Calculated properties

Q: What does r2SCAN+U give for rhombohedral CaCl6Na2V in R3, No. 146?
A: The mean spins with what they induce (V) is 3 μB.

Task: estimate the r2SCAN+U result for monoclinic Br2EuH6N2 in C2/m, No. 12.
Answer: mean spins with what they induce (Eu) 6.99 μB

Task: estimate the r²SCAN result for rhombohedral MgO6PtSr2 in R-3, No. 148.
Answer: mean spins with what they induce (Pt) 1.98 μB

Task: estimate the r²SCAN result for trigonal IrO6SrTi in P312, No. 149.
Answer: mean spins with what they induce (Ir) 2.86 μB

Task: estimate the r2SCAN+U result for orthorhombic AgEuTe3Y in Cmcm, No. 63.
Answer: mean spins with what they induce (Eu) 6.97 μB

Q: What does r²SCAN give for AgMn(SeO4)2 in P-1?
A: The mean spins with what they induce (Mn) is 4 μB.

Task: estimate the r²SCAN result for tetragonal AuRhTi2 in I4/mmm, No. 139.
Answer: mean spins with what they induce (Ti) 0.69 μB

Task: estimate the r²SCAN result for K2CoO3 in Cmcm.
Answer: mean spins with what they induce (Co) 2.9 μB

Q: What does r2SCAN+U give for BiMn2O6 in P-31m?
A: The mean spins with what they induce (Mn) is 3 μB.

Task: estimate the r²SCAN result for SrIrO4 in Cmc21.
Answer: mean spins with what they induce (Ir) 2.59 μB

Q: What does r2SCAN+U give for tetragonal Ba2Cr2F11K in I4/mmm, No. 139?
A: The mean spins with what they induce (Cr) is 3 μB.

Q: What does r2SCAN+U give for monoclinic ErMoO6Sr2 in P21/c, No. 14?
A: The mean spins with what they induce (Mo) is 1 μB.